Within MACE-MPA-0 (machine-learned potential), Zn$_{4}$SiGe$_{3}$O$_{12}$ in #2 is found to have an E$_{f}$ of -1.7 eV per atom. Within DFT-r2SCAN, kusachiite (Bi$_{2}$CuO$_{4}$) (remark: not the ground state) is found to have an E$_{f}$ of -1.2 eV per atom.